Simulation summary

r²SCAN+rVV10 predicts that a surface Hf atom (bonded to 4 O and 3 Cl, and to O of the adsorbate; 1.9 Å below the adsorbate-free surface's top heavy atom) beside intact adsorbed HCOOH on chlorinated monoclinic HfO2(-111), with 2.3 terminal Cl and 6.9 bridging Cl per nm² (coverage 0.76 per nm²) has a minimum Hf–O bond length of 2.01 Å, a Hf-O bond length (max) of 2.31 Å, a minimum Hf–Cl bond length of 2.63 Å, a Hf-Cl bond length (max) of 2.68 Å and an interatomic distance of the Hf-O bond (substrate to adsorbate) of 2.32 Å.